Calculated properties

HSE06 gives monoclinic TlCaVO4 (P21/m, #11) a theoretical 1L band gap of 5.27 eV.
r2SCAN predicts that a neutral hafnium vacancy in cubic HfMn (Fd-3m, #227) (Hf-rich limit) has an E_f of 3.41 eV.
r2SCAN predicts that the (112) surface plane of tetragonal La5Si3 (I4/mcm, #140) (terminated by half a plane of La, with La beneath) has a La surface-atom displacement along the outward normal, referenced to the slab center of -0.28 angstrom.
HSE06 gives the (001) surface of Cu2(PO4)F (C2/c) (ending in half a plane of Cu over OF, 2 O, Cu, O, P, P, O, Cu, 2 O, OF and 2 Cu, from the bulk band edges) an electron affinity (EA) of 4.31 eV.